Compound & Space group & System & Functional & Remark & Result \\
\hline
AlB2-type YB2 & P6/mmm & -3.6% biaxial strain in the (0001) plane, other dimensions held & DFT-PBEsol & - & DOS within ~0.2 eV of E$_F$ 0.382 states/eV per atom; mean Fermi velocity ⟨v$_F$⟩ 5.639 10⁵ m/s; polarization-averaged intraband plasma energy 5.640 eV; ħω_p,ab 5.984 eV; Drude plasma energy ħω_p along the c axis 4.881 eV; directionally averaged resistivity–mean free path product 9.911 10⁻¹⁶ Ω m² \\
Sc1 Se1 & P6$_3$/mmc & - & DFT-r2SCAN & - & DOS within ~0.2 eV of E$_F$ 0.586 states/eV per atom; mean Fermi velocity ⟨v$_F$⟩ 4.067 10⁵ m/s; Hill-averaged shear modulus G$_H$ 52.47 GPa; VRH Young's modulus 131.0 GPa; second-order elastic constant C$_{11}$ 133.2 GPa; second-order elastic constant C$_{12}$ 40.60 GPa \\
Hf1 N4 Ta1 Zr2 & P$\bar{6}$m2 & at the lattice parameters of Zr$_2$TaNbN$_4$ & DFT-PBE & - & DOS within ~0.2 eV of E$_F$ 0.361 states/eV per atom \\
Pd1 Te2 & P$\bar{3}$m1 & under biaxial strain of -1.2% in the (0001) plane & DFT-PBE & - & DOS within ~0.2 eV of E$_F$ 0.507 states/eV per atom; mean Fermi velocity ⟨v$_F$⟩ 6.268 10⁵ m/s; strain energy 2.539 meV atom⁻¹; direction-averaged in-plane stress σ$_{ip}$ (positive for tension) -1.336 GPa \\
As1 Mo1 Si1 & P4/nmm & - & AM05 & - & DOS within ~0.2 eV of E$_F$ 0.570 states/eV per atom \\
Ba2 N1 & R$\bar{3}$m & P = 1 GPa & DFT-PBE & - & DOS within ~0.2 eV of E$_F$ 0.640 states/eV per atom; mean Fermi velocity ⟨v$_F$⟩ 2.812 10⁵ m/s \\
Sb2 Sr1 Zn2 & P$\bar{3}$m1 & under biaxial strain of +4.5% in the (0001) plane & WC & doubtful & DOS within ~0.2 eV of E$_F$ 0.086 states/eV per atom \\
C1 Hf1 Mo1 O1 & P3m1 & - & DFT-r2SCAN & - & DOS within ~0.2 eV of E$_F$ 0.353 states/eV per atom; mean Fermi velocity ⟨v$_F$⟩ 2.281 10⁵ m/s \\
beta1-Ni$_3$Si & - & [111] axis strained uniaxially by +1.6% & DFT-PBEsol & doubtful & DOS within ~0.2 eV of E$_F$ 0.462 states/eV per atom \\
C15 LuRh$_2$ & Fd$\bar{3}$m & - & DFT (LDA) & - & DOS within ~0.2 eV of E$_F$ 0.558 states/eV per atom \\
hcp Mg & - & P = 1 GPa & WC & doubtful & DOS within ~0.2 eV of E$_F$ 0.367 states/eV per atom \\
B2 YAu & Pm$\bar{3}$m & - & optB88-vdW & - & DOS within ~0.2 eV of E$_F$ 0.593 states/eV per atom; mean Fermi velocity ⟨v$_F$⟩ 6.121 10⁵ m/s \\
O2 Ru1 & P4$_2$/mnm & - & DFT-r2SCAN & - & DOS within ~0.2 eV of E$_F$ 0.479 states/eV per atom \\
TiGe3 & I4/mmm & on the lattice of TiGa3 & rev-vdW-DF2 & - & DOS within ~0.2 eV of E$_F$ 0.583 states/eV per atom; mean Fermi velocity ⟨v$_F$⟩ 4.505 10⁵ m/s \\
Al1 Cu2 Zr1 & Fm$\bar{3}$m & at the lattice parameters of ZrCu$_2$In & DFT-r2SCAN & - & DOS within ~0.2 eV of E$_F$ 0.318 states/eV per atom; mean Fermi velocity ⟨v$_F$⟩ 7.291 10⁵ m/s \\
Hf2 Pd1 & I4/mmm & - & DFT-r2SCAN & - & DOS within ~0.2 eV of E$_F$ 0.588 states/eV per atom; mean Fermi velocity ⟨v$_F$⟩ 4.940 10⁵ m/s; polarization-averaged intraband plasma energy 4.778 eV; ħω_p,ab 4.855 eV; Drude plasma energy ħω_p along the c axis 4.620 eV; directionally averaged resistivity–mean free path product 12.11 10⁻¹⁶ Ω m² \\